DFT results

compound & space group & case & method & longest distance from Se to its first shell of neighbours [Å] \\
\hline
SnGe4Se5 & Immm & +2% uniaxial strain along [001] & r2SCAN meta-GGA & 2.987 \\